Calculated properties

- reaction Si3H8* → SiH3SiH2* + SiH3* on Si-terminated CoSi2(111) precovered with 2.7 Me-amd per nm², 1.49 nm² cell, Me-amd: N,N'-dimethylacetamidinate: r2SCAN+rVV10//rev-vdW-DF2 (remark: not checked against measurements; the layer rearranges into a higher form than its reference, and a lower one may exist; the layer has a lower arrangement that the search missed) surface reaction energy ΔE, each adsorbate in its own cell -1.26 eV
- the reaction H2O* → OH* + H* on Rh(211) precovered with 1.7 hfac per nm², 1.78 nm² cell, hfac: hexafluoroacetylacetonate: rev-vdW-DF2 (remark: not checked against measurements; the layer rearranges into a lower form than its reference; the layer has a lower arrangement that the search missed; the search may have missed a lower arrangement of the layer) surface reaction energy ΔE, each adsorbate in its own cell -0.08 eV
- hydroxylated α-cristobalite SiO₂(101) (single silanols, 4.9 OH/nm²), reaction O-Y(MeCp)2* + H2O → O-Y(MeCp)(OH)* + MeCpH (co-reactant's ligand exchange; following O-H* + Y(MeCp)3 → O-Y(MeCp)2* + MeCpH; the grafted Y is bonded to one O and one OH of the surface), 1.63 nm² cell: RPBE//r2SCAN+rVV10 (remark: not checked against measurements) reaction energy with reactants and products at infinite separation -0.03 eV, energy of reaction ΔE_r at the most favourable site studied (reactants and products both separated) -1.05 eV, relative energy of the adsorbed product state before desorption (separated reactants = 0) -0.26 eV, E_des of the gas-phase product 0.23 eV
- decomposition of surface-bound CCH₂CHCC to surface-bound CCHCHCC and hydrogen adatom on Ir(100): rev-vdW-DF2 (remark: not checked against measurements) surface reaction energy ΔE, each adsorbate in its own cell -0.13 eV